Relaxed structures from a DFT study of these cases:
- interstitial O in AuAl (P21/m)
- interstitial O next to a vacancy of Al in AuAl (P21/m)
- off-center O on Au's site in AuAl (P21/m)
- O at a vacancy of Au near Au on Al's site in AuAl (P21/m)

They can include metastable forms and reference structures, such as a clean host or a free molecule. Learned potentials proposed many of the starting structures, and made any amorphous part.

A periodic cell (Al119Au120O), relaxed in r2SCAN:
240
Lattice="-5.8495 10.2845 -12.6805 5.8495 10.2845 12.6805 12.8921 10.2845 -6.3193" pbc="T T T"
Au 5.73 18.017 -15.852
Au 1.778 16.3 -15.819
Au 8.126 19.714 -15.81
Al 3.36 18.031 -14.734
Al 6.338 16.293 -13.805
Al 6.365 19.731 -13.813
Au 2.421 16.311 -12.816
Au 8.759 16.29 -12.775
Au 8.765 19.703 -12.766
Au 8.775 23.148 -12.78
Au 4.823 14.589 -12.551
Au 4.832 18.02 -12.576
Au -1.485 14.578 -12.53
Al 7.236 14.56 -11.555
Al 0.934 14.59 -11.524
Al 7.232 18.004 -11.524
Al 7.259 21.431 -11.529
Al -2.393 9.426 -10.611
Al -2.411 12.851 -10.631
Al 3.881 12.906 -10.618
Al 10.233 16.288 -10.632
Al 3.831 16.372 -10.647
Al 3.897 19.721 -10.63
Al 10.248 19.707 -10.602
Al 10.238 23.157 -10.626
Al 10.299 26.67 -10.604
Au -0.814 11.147 -9.526
Au 5.447 11.196 -9.507
Au 1.522 12.876 -9.472
Au -0.844 14.581 -9.515
Au 5.382 14.707 -9.534
Au 1.497 16.333 -9.471
Au 7.854 16.301 -9.498
Au 5.479 18.024 -9.503
Au 7.874 19.721 -9.478
Au 5.503 21.419 -9.51
Au 7.872 23.147 -9.484
Au 7.683 13.06 -9.434
Al -3.199 7.707 -8.38
Al -3.179 11.138 -8.373
Al 9.183 11.112 -8.396
Al 3.102 11.153 -8.369
Al 3.073 14.621 -8.364
Al 9.458 14.589 -8.366
Al 3.11 18.029 -8.356
Al 9.448 17.991 -8.371
Al 9.46 21.435 -8.372
Al 9.457 24.894 -8.397
Al -0.211 9.426 -7.485
Al 6.044 9.401 -7.483
Al -0.232 12.862 -7.461
Al 6.129 16.276 -7.466
Al 6.129 19.72 -7.456
Al 6.129 23.165 -7.475
Al 6.05 12.855 -7.433
Al -0.238 16.325 -7.448
Au 2.191 9.414 -6.454
Au 8.527 9.384 -6.506
Au 8.522 12.844 -6.481
Au 8.542 23.167 -6.465
Au 2.192 12.868 -6.449
Au 2.19 16.311 -6.428
Au 8.541 16.265 -6.444
Au 2.214 19.746 -6.425
Au 8.537 19.721 -6.439
Au 10.935 11.138 -6.328
Au -1.73 7.73 -6.221
Au 4.58 7.701 -6.202
Au -1.724 11.126 -6.211
Au 4.577 11.12 -6.198
Au 10.934 14.55 -6.201
Au -1.729 14.598 -6.219
Au 4.588 14.586 -6.217
Au 4.619 17.992 -6.229
Au 10.918 18.001 -6.215
Au 4.628 21.446 -6.226
Au 10.922 21.427 -6.213
Au 10.925 24.9 -6.226
Au 10.924 28.22 -6.192
Al 0.681 7.707 -5.192
Al 7.003 7.722 -5.191
Al 0.691 11.139 -5.201
Al 7.018 11.107 -5.221
Al 13.354 11.132 -5.213
Al 13.348 14.549 -5.173
Al 0.684 14.579 -5.197
Al 7.017 14.558 -5.196
Al 0.675 18.04 -5.201
Al 7.049 17.993 -5.207
Al 13.315 17.967 -5.2
Al 7.036 21.452 -5.197
Al 13.33 21.466 -5.196
Al 7.045 24.883 -5.201
Al 13.326 24.875 -5.193
Al 13.355 28.249 -5.164
Al 3.671 6.002 -4.284
Al 3.644 9.419 -4.28
Al 9.985 9.433 -4.345
Al 10.013 12.825 -4.327
Al 3.664 12.851 -4.295
Al 3.725 16.27 -4.299
Al 10.022 16.27 -4.284
Al 3.763 19.69 -4.301
Al 10.012 19.717 -4.277
Al 9.992 23.154 -4.301
Al 9.979 26.572 -4.278
Au -1.09 4.253 -3.198
Au -1.066 7.682 -3.182
Au 5.25 7.727 -3.17
Au 5.247 11.133 -3.188
Au 11.595 11.116 -3.234
Au -1.071 11.163 -3.19
Au 7.646 12.814 -3.167
Au 5.285 14.529 -3.176
Au 11.599 14.549 -3.163
Au -1.058 14.582 -3.201
Au 1.346 16.278 -3.182
Au 7.664 16.254 -3.15
Au 5.339 17.968 -3.201
Au 11.582 17.991 -3.162
Au -1.038 18.121 -3.199
Au 13.927 19.69 -3.184
Au 5.285 21.431 -3.169
Au 11.583 21.448 -3.182
Au 11.571 24.86 -3.175
Au 1.305 5.984 -3.144
Au 1.29 9.433 -3.14
Au 7.626 9.449 -3.149
Au 1.307 12.842 -3.147
Au 13.97 12.841 -3.132
Au 13.959 16.312 -3.108
Au 1.506 19.536 -3.123
Au 7.651 19.727 -3.138
Au 7.641 23.14 -3.132
Au 13.939 23.172 -3.129
Au 13.951 26.555 -3.115
Al 9.227 14.521 -2.055
Al 2.906 14.564 -2.058
Al 2.936 4.306 -2.025
Al 2.872 7.715 -2.025
Al 2.89 11.132 -2.02
Al 9.249 11.13 -2.043
Al 3.031 17.9 -2.014
Al 9.226 18.006 -2.036
Al 2.896 21.416 -2.049
Al 9.235 21.431 -2.013
Al 9.215 24.863 -2.034
Al -0.42 2.577 -1.175
Al -0.437 16.305 -1.206
Al -0.458 5.979 -1.135
Al 5.856 6.005 -1.129
Al -0.462 9.429 -1.146
Al 5.859 9.438 -1.127
Al 5.885 12.828 -1.135
Al 12.217 12.826 -1.136
Al -0.469 12.876 -1.14
Al 5.884 16.29 -1.14
Al 12.211 16.285 -1.103
Al -0.406 19.605 -1.062
Al 5.893 19.69 -1.122
Al 12.241 19.749 -1.12
Al 12.17 23.133 -1.113
Al 5.871 23.155 -1.12
Au 8.308 16.273 -0.164
Au 1.979 2.564 -0.122
Au 1.959 5.986 -0.103
Au 1.942 9.426 -0.085
Au 8.273 9.44 -0.109
Au 8.288 12.835 -0.101
Au 1.955 12.882 -0.133
Au 1.972 16.273 -0.131
Au 14.627 16.299 -0.068
Au 1.991 19.68 -0.087
Au 8.302 19.708 -0.083
Au 8.289 23.148 -0.108
Au 14.593 23.094 -0.133
Au 14.647 19.778 -0.012
Au 4.346 7.717 0.131
Au 4.344 11.147 0.145
Au 10.694 11.14 0.129
Au 10.7 14.543 0.103
Au 4.376 14.562 0.103
Au 10.714 18.022 0.122
Au 4.375 21.412 0.115
Au 4.391 17.987 0.177
Au 10.698 21.417 0.162
Al 6.753 7.73 1.149
Al 6.785 14.581 1.122
Al 13.131 18.04 1.14
Al 6.786 21.432 1.144
Al 6.756 11.136 1.155
Al 13.111 14.581 1.163
Al 6.813 17.961 1.161
Al 13.112 21.424 1.238
Al 3.402 12.865 2.042
Al 9.692 16.218 2.012
Al 3.414 16.268 2.049
Al 3.417 6.019 2.072
Al 3.426 9.425 2.054
Al 9.784 12.859 2.053
Al 9.784 19.697 2.085
Al 15.934 23.186 2.05
O 16.024 21.671 2.89
Au 5.011 14.558 3.133
Au 11.266 17.873 3.133
Au 4.996 7.732 3.186
Au 7.376 9.448 3.202
Au 4.991 11.157 3.162
Au 7.401 12.858 3.162
Au 11.355 14.591 3.16
Au 7.367 16.24 3.221
Au 13.748 16.346 3.197
Au 5.024 17.97 3.168
Au 13.541 19.61 3.215
Au 7.396 19.702 3.191
Al 15.384 18.12 4.206
Al 2.639 4.298 4.305
Al 2.585 11.105 4.266
Al 8.98 11.151 4.306
Al 2.664 14.562 4.316
Al 8.991 14.553 4.319
Al 8.951 17.96 4.306
Al 2.634 7.779 4.365
Al 5.632 9.426 5.222
Al 5.681 12.904 5.178
Al 5.604 16.255 5.233
Al 11.966 16.292 5.214
Au 8.075 12.857 6.239
Au 8.036 16.275 6.239
Au 14.374 16.327 6.199
Au 4.17 11.2 6.305
Au 4.115 7.772 6.505
Au 4.111 14.517 6.489
Au 10.466 14.578 6.475
Al 6.505 11.16 7.446
Al 6.533 14.559 7.485
Al 9.555 12.853 8.397
Au 7.208 12.92 9.512
Au 11.131 14.582 9.491
Au 5.233 10.89 9.637

A periodic cell (Al120Au119O), relaxed in r2SCAN:
240
Lattice="-5.8495 10.2845 -12.6805 5.8495 10.2845 12.6805 12.8921 10.2845 -6.3193" pbc="T T T"
Au 1.8 16.288 -15.831
Au 5.756 18.016 -15.834
Au 8.127 19.712 -15.797
Al 3.403 17.971 -14.69
Al 6.369 16.281 -13.802
Al 6.35 19.712 -13.78
Au 2.443 16.29 -12.751
Au 8.773 16.271 -12.768
Au 8.775 19.712 -12.786
Au 8.773 23.153 -12.768
Au 4.842 14.579 -12.547
Au 4.857 17.979 -12.521
Al 0.926 14.566 -11.545
Al 7.253 14.563 -11.508
Al 7.275 17.998 -11.518
Al 7.275 21.426 -11.518
Al -2.408 12.859 -10.643
Al 3.894 12.861 -10.636
Al 3.942 16.274 -10.599
Al 10.242 16.269 -10.598
Al 3.884 19.712 -10.647
Al 10.233 19.712 -10.625
Al 10.242 23.155 -10.598
Al 10.207 26.584 -10.602
Au -0.825 11.14 -9.529
Au 5.503 11.157 -9.523
Au 7.872 12.831 -9.453
Au 1.532 12.864 -9.486
Au 5.504 14.537 -9.491
Au -0.828 14.583 -9.539
Au 1.551 16.294 -9.5
Au 7.868 16.284 -9.467
Au 5.501 18.026 -9.514
Au 7.881 19.712 -9.462
Au 5.501 21.398 -9.514
Au 7.868 23.14 -9.467
Al -3.186 7.702 -8.381
Al -3.186 11.153 -8.381
Al 3.115 11.154 -8.378
Al 3.129 14.571 -8.374
Al 3.137 18.002 -8.37
Al 9.468 17.994 -8.363
Al 9.468 21.429 -8.363
Al 9.437 14.545 -8.344
Al 9.437 24.879 -8.344
Al 5.996 9.427 -7.568
Al -0.231 9.427 -7.474
Al -0.231 12.879 -7.476
Al -0.206 16.281 -7.481
Al 6.112 16.286 -7.467
Al 6.116 19.712 -7.453
Al 6.112 23.138 -7.467
Al 6.139 12.822 -7.42
Au 2.18 9.427 -6.459
Au 2.173 12.896 -6.454
Au 2.208 16.277 -6.453
Au 8.526 12.737 -6.404
Au 8.529 16.274 -6.438
Au 2.205 19.712 -6.442
Au 8.531 19.712 -6.442
Au 8.529 23.15 -6.438
O 7.225 9.427 -6.26
Au -1.727 7.698 -6.216
Au 4.547 7.669 -6.222
Au 10.881 11.049 -6.174
Au -1.727 11.157 -6.216
Au 4.547 11.186 -6.222
Au -1.732 14.588 -6.208
Au 4.617 14.56 -6.216
Au 10.918 14.563 -6.203
Au 4.601 17.997 -6.206
Au 10.929 17.984 -6.202
Au 4.601 21.427 -6.206
Au 10.929 21.44 -6.202
Au 10.918 24.86 -6.203
Au 10.881 28.375 -6.174
Al 7.079 7.916 -5.262
Al 7.079 10.939 -5.262
Al 0.693 7.701 -5.209
Al 13.338 11.129 -5.18
Al 0.693 11.154 -5.209
Al 7.041 14.543 -5.197
Al 0.673 14.589 -5.183
Al 13.344 14.577 -5.188
Al 0.698 17.985 -5.192
Al 7.018 17.99 -5.191
Al 13.341 18 -5.181
Al 7.018 21.434 -5.191
Al 13.341 21.423 -5.181
Al 13.344 24.847 -5.188
Al 7.041 24.881 -5.197
Al 13.338 28.295 -5.18
Al 3.666 5.997 -4.294
Al 3.678 9.427 -4.322
Al 9.97 9.427 -4.313
Al 10.02 12.815 -4.293
Al 3.666 12.858 -4.294
Al 3.674 16.271 -4.288
Al 9.999 16.275 -4.276
Al 3.672 19.712 -4.282
Al 9.994 19.712 -4.288
Al 9.999 23.148 -4.276
Al 10.02 26.609 -4.293
Au -1.077 4.263 -3.167
Au -1.062 7.725 -3.197
Au 5.293 7.722 -3.246
Au 1.32 9.427 -3.152
Au -1.062 11.13 -3.197
Au 5.293 11.133 -3.246
Au 11.605 11.123 -3.154
Au 7.65 12.851 -3.15
Au -1.077 14.592 -3.167
Au 5.27 14.552 -3.189
Au 11.589 14.559 -3.18
Au -1.058 17.967 -3.179
Au 5.259 17.992 -3.179
Au 11.579 17.999 -3.174
Au 5.259 21.431 -3.179
Au 11.579 21.425 -3.174
Au 11.589 24.864 -3.18
Au 1.305 6.007 -3.146
Au 7.692 9.427 -3.12
Au 1.305 12.848 -3.146
Au 13.967 12.857 -3.139
Au 1.31 16.272 -3.129
Au 7.631 16.278 -3.14
Au 13.959 16.291 -3.132
Au 1.304 19.712 -3.146
Au 7.623 19.712 -3.146
Au 13.945 19.712 -3.115
Au 7.631 23.146 -3.14
Au 13.959 23.133 -3.132
Au 13.967 26.567 -3.139
Al 2.924 7.718 -2.053
Al 2.924 11.137 -2.053
Al 2.898 4.297 -2.036
Al 9.253 11.168 -2.009
Al 2.898 14.558 -2.036
Al 9.222 14.55 -2.035
Al 2.892 17.996 -2.039
Al 9.211 18.002 -2.038
Al 2.892 21.428 -2.039
Al 9.211 21.422 -2.038
Al 9.222 24.874 -2.035
Al 5.874 9.427 -1.166
Al -0.474 2.535 -1.106
Al -0.452 5.996 -1.146
Al 5.89 6.033 -1.146
Al -0.457 9.427 -1.138
Al 5.89 12.822 -1.146
Al -0.452 12.859 -1.146
Al 12.218 12.859 -1.121
Al -0.474 16.32 -1.106
Al 5.868 16.274 -1.136
Al 12.195 16.274 -1.128
Al 5.88 19.712 -1.129
Al 12.201 19.712 -1.112
Al 12.195 23.15 -1.128
Al 5.868 23.15 -1.136
Au 8.301 9.427 -0.155
Au 1.964 2.573 -0.111
Au 1.965 6.011 -0.119
Au 1.958 9.427 -0.121
Au 1.965 12.843 -0.119
Au 8.293 12.849 -0.07
Au 1.964 16.282 -0.111
Au 8.29 16.277 -0.122
Au 14.617 16.269 -0.114
Au 1.959 19.712 -0.119
Au 8.289 19.712 -0.098
Au 8.29 23.147 -0.122
Au 14.617 23.155 -0.114
Au 14.604 19.712 -0.01
Au 4.37 4.308 0.114
Au 4.369 7.728 0.12
Au 4.369 11.127 0.12
Au 4.37 14.547 0.114
Au 10.692 14.56 0.133
Au 4.364 18 0.118
Au 10.681 17.994 0.119
Au 4.364 21.424 0.118
Au 10.681 21.43 0.119
Au 10.706 11.161 0.16
Al 6.777 7.742 1.145
Al 6.777 11.113 1.145
Al 6.775 14.574 1.135
Al 13.085 17.95 1.135
Al 6.779 17.988 1.141
Al 6.779 21.436 1.141
Al 13.085 21.474 1.135
Al 13.103 14.576 1.172
Al 3.429 6.016 2.044
Al 3.429 12.839 2.044
Al 3.441 16.28 2.037
Al 9.744 16.279 2.045
Al 3.432 19.712 2.045
Al 3.414 9.427 2.052
Al 9.792 12.866 2.081
Al 9.769 19.712 2.056
Al 16.154 19.712 2.081
Al 16.057 23.125 2.078
Au 5.022 14.556 3.142
Au 5.013 7.722 3.164
Au 7.388 9.427 3.209
Au 5.013 11.133 3.164
Au 7.401 12.845 3.18
Au 11.354 14.603 3.19
Au 7.382 16.276 3.194
Au 13.721 16.309 3.227
Au 5.024 17.999 3.151
Au 11.353 17.982 3.158
Au 7.395 19.712 3.193
Au 13.757 19.712 3.156
Al 2.663 4.287 4.29
Al 2.642 7.732 4.324
Al 2.642 11.123 4.324
Al 8.986 11.137 4.311
Al 2.663 14.568 4.29
Al 8.979 14.568 4.307
Al 8.964 17.985 4.302
Al 15.297 18.066 4.366
Al 15.297 21.358 4.366
Al 5.639 9.427 5.224
Al 5.644 12.859 5.2
Al 5.619 16.26 5.204
Al 11.988 16.318 5.261
Au 8.058 12.862 6.228
Au 8.023 16.243 6.227
Au 14.375 16.402 6.277
Au 4.13 7.705 6.462
Au 4.13 11.15 6.462
Au 4.118 14.552 6.472
Au 10.466 14.579 6.465
Al 6.547 11.155 7.489
Al 6.522 14.55 7.497
Al 9.524 12.869 8.393
Au 4.791 11.173 9.501
Au 11.119 14.588 9.492
Au 7.159 12.868 9.551
Al 5.387 9.427 11.533

A periodic cell (Al120Au119O), relaxed in r2SCAN:
240
Lattice="-5.8495 10.2845 -12.6805 5.8495 10.2845 12.6805 12.8921 10.2845 -6.3193" pbc="T T T"
Au 1.785 16.292 -15.834
Au 5.754 17.985 -15.834
Au 8.114 19.721 -15.792
Al 3.395 17.964 -14.687
Al 6.367 16.284 -13.795
Al 6.347 19.7 -13.78
Au 2.439 16.274 -12.753
Au 8.77 16.286 -12.764
Au 8.773 19.699 -12.782
Au 8.772 23.183 -12.741
Au -1.492 14.563 -12.558
Au 4.841 14.571 -12.557
Au 4.847 17.977 -12.517
Al 0.924 14.546 -11.536
Al 7.25 14.564 -11.538
Al 7.267 17.998 -11.503
Al 7.28 21.431 -11.527
Al 3.886 19.709 -10.65
Al -2.42 12.846 -10.636
Al 3.887 12.854 -10.641
Al 3.941 16.271 -10.602
Al 10.244 16.269 -10.593
Al 10.231 19.715 -10.623
Al 10.249 23.181 -10.572
Au -0.836 11.132 -9.522
Au 5.502 11.161 -9.537
Au 1.53 12.845 -9.479
Au 7.859 12.872 -9.493
Au 5.496 14.535 -9.5
Au -0.828 14.567 -9.531
Au 1.552 16.285 -9.502
Au 7.866 16.26 -9.47
Au 5.503 18.022 -9.508
Au 7.877 19.737 -9.464
Au 5.497 21.4 -9.522
Au 7.868 23.144 -9.466
Al -3.189 7.708 -8.387
Al 3.129 11.149 -8.362
Al -3.195 11.156 -8.361
Al 3.131 14.554 -8.381
Al 3.135 17.995 -8.371
Al 9.444 17.994 -8.372
Al 9.466 21.442 -8.353
Al 9.396 24.969 -8.377
Al 9.444 14.542 -8.338
Al 5.899 9.399 -7.58
Al -0.24 9.435 -7.462
Al -0.231 12.879 -7.465
Al -0.191 16.26 -7.478
Al 6.116 16.272 -7.467
Al 6.117 19.716 -7.454
Al 6.117 23.16 -7.475
Al 6.152 12.775 -7.437
Al 12.378 12.775 -7.426
Au 2.195 12.864 -6.453
Au 2.233 16.243 -6.46
Au 2.225 19.722 -6.452
Au 8.531 23.191 -6.453
O 7.331 9.298 -6.352
Au 2.17 9.428 -6.445
Au 8.533 12.704 -6.424
Au 8.527 16.277 -6.43
Au 8.532 19.703 -6.441
Au 10.829 10.942 -6.253
Au -1.728 7.694 -6.216
Au 4.522 7.67 -6.184
Au 4.591 11.136 -6.187
Au -1.736 11.17 -6.201
Au 4.64 14.519 -6.235
Au -1.724 14.599 -6.183
Au 10.905 14.55 -6.198
Au 4.606 17.99 -6.215
Au 10.923 17.972 -6.213
Au 4.613 21.446 -6.22
Au 10.918 21.459 -6.201
Au 10.905 24.896 -6.239
Au 10.922 28.363 -6.149
Al 7.111 10.894 -5.274
Al 0.683 7.703 -5.193
Al 6.942 7.804 -5.184
Al 13.281 11.082 -5.205
Al 0.684 11.155 -5.198
Al 7.061 14.513 -5.213
Al 13.328 14.549 -5.191
Al 0.684 14.57 -5.18
Al 0.749 17.972 -5.215
Al 7.017 17.988 -5.189
Al 13.329 17.99 -5.183
Al 13.334 21.443 -5.187
Al 7.036 21.453 -5.21
Al 7.031 24.894 -5.195
Al 13.329 24.871 -5.204
Al 13.373 28.286 -5.169
Al 3.636 5.985 -4.271
Al 3.649 9.418 -4.285
Al 9.999 9.426 -4.25
Al 3.671 12.843 -4.292
Al 10.011 12.787 -4.316
Al 3.711 16.25 -4.302
Al 10.011 16.268 -4.27
Al 3.712 19.723 -4.299
Al 10.003 19.711 -4.296
Al 10.006 23.164 -4.289
Al 10.002 26.592 -4.312
Au -1.079 4.256 -3.163
Au -1.074 7.73 -3.184
Au 5.24 7.708 -3.156
Au 7.677 9.418 -3.154
Au -1.069 11.138 -3.187
Au 5.291 11.122 -3.23
Au 5.29 14.532 -3.203
Au 11.586 14.532 -3.18
Au -1.088 14.645 -3.168
Au -0.946 17.952 -3.234
Au 5.273 17.989 -3.182
Au 11.583 18.001 -3.171
Au 1.354 19.746 -3.18
Au 7.631 19.723 -3.157
Au 11.584 21.427 -3.181
Au 5.277 21.452 -3.198
Au 11.589 24.875 -3.187
Au 1.282 5.988 -3.138
Au 1.297 9.439 -3.134
Au 11.599 11.139 -3.144
Au 13.963 12.846 -3.143
Au 1.304 12.854 -3.142
Au 7.653 12.859 -3.138
Au 1.363 16.231 -3.14
Au 7.64 16.263 -3.145
Au 13.962 16.278 -3.14
Au 13.949 19.706 -3.131
Au 13.959 23.139 -3.138
Au 7.64 23.151 -3.148
Au 13.97 26.562 -3.13
Al 2.897 17.998 -2.064
Al 2.882 4.279 -2.019
Al 2.861 7.709 -2.024
Al 2.916 11.141 -2.037
Al 9.238 11.171 -2.006
Al 2.936 14.535 -2.037
Al 9.234 14.547 -2.025
Al 9.209 18.001 -2.048
Al 2.923 21.443 -2.042
Al 9.222 21.427 -2.045
Al 9.223 24.874 -2.042
Al 5.876 9.442 -1.154
Al -0.465 12.882 -1.157
Al -0.445 19.64 -1.215
Al -0.459 5.98 -1.137
Al 5.885 6.002 -1.122
Al -0.47 9.434 -1.122
Al 5.887 12.823 -1.14
Al 12.23 12.875 -1.1
Al 5.868 16.268 -1.143
Al 12.209 16.262 -1.135
Al -0.478 16.368 -1.131
Al 5.878 19.723 -1.143
Al 12.216 19.713 -1.118
Al 5.871 23.137 -1.138
Al 12.197 23.144 -1.138
Au 8.299 9.428 -0.164
Au 1.931 2.531 -0.1
Au 1.957 5.99 -0.098
Au 1.949 9.43 -0.099
Au 1.956 12.86 -0.116
Au 8.294 12.852 -0.065
Au 1.965 16.281 -0.135
Au 8.289 16.288 -0.125
Au 14.634 16.255 -0.122
Au 1.956 19.71 -0.143
Au 8.29 19.708 -0.118
Au 8.291 23.14 -0.128
Au 14.619 23.136 -0.123
Au 14.624 19.716 -0.015
Au 4.364 7.723 0.117
Au 4.362 11.13 0.132
Au 4.372 14.551 0.126
Au 10.7 14.574 0.147
Au 4.362 18.005 0.103
Au 10.693 17.991 0.106
Au 4.362 21.42 0.13
Au 10.688 21.423 0.116
Au 10.711 11.162 0.152
Al 6.777 7.734 1.14
Al 6.779 11.114 1.15
Al 6.779 14.581 1.137
Al 13.102 17.946 1.119
Al 6.774 18.003 1.137
Al 6.781 21.425 1.142
Al 13.093 21.456 1.144
Al 13.119 14.623 1.229
Al 3.441 6.005 2.048
Al 3.43 12.843 2.048
Al 3.435 16.288 2.029
Al 9.738 16.278 2.044
Al 3.414 19.715 2.039
Al 9.749 19.724 2.045
Al 16.077 23.14 2.038
Al 3.424 9.418 2.057
Al 9.786 12.866 2.079
Al 16.02 16.401 2.138
Al 16.156 19.609 2.123
Au 5.021 14.565 3.141
Au 5.016 18.01 3.145
Au 11.326 17.999 3.129
Au 13.778 19.648 3.131
Au 5.02 7.712 3.166
Au 7.391 9.421 3.202
Au 5.014 11.131 3.166
Au 7.394 12.846 3.182
Au 11.342 14.597 3.198
Au 7.376 16.29 3.188
Au 13.712 16.431 3.249
Au 7.389 19.722 3.203
Al 15.309 21.445 4.229
Al 2.666 4.273 4.295
Al 2.642 7.724 4.323
Al 2.64 11.119 4.317
Al 8.986 11.14 4.303
Al 2.662 14.569 4.291
Al 8.962 14.578 4.306
Al 8.96 17.994 4.304
Al 5.655 9.416 5.22
Al 5.63 12.855 5.2
Al 5.624 16.273 5.199
Al 11.955 16.33 5.238
Al 14.7 18.962 5.392
Au 8.052 12.866 6.221
Au 8.018 16.254 6.232
Au 14.356 16.434 6.237
Au 4.149 7.692 6.451
Au 4.133 11.117 6.458
Au 4.117 14.569 6.46
Au 10.457 14.585 6.467
Al 6.55 11.157 7.469
Al 6.518 14.549 7.494
Al 9.515 12.875 8.387
Au 4.791 11.15 9.464
Au 11.109 14.583 9.502
Au 7.152 12.857 9.557
